Simulation summary

| Compound | Method | Shortest Mg-Mg distance [angstrom] | d<sub>min</sub>(Mg-O) [angstrom] | Shortest O-O distance [angstrom] |
|---|---|---|---|---|
| Σ19 (116)[1-10] symmetric tilt grain boundary in rock-salt MgO | r2SCAN | 2.78 | 1.82 | 2.85 |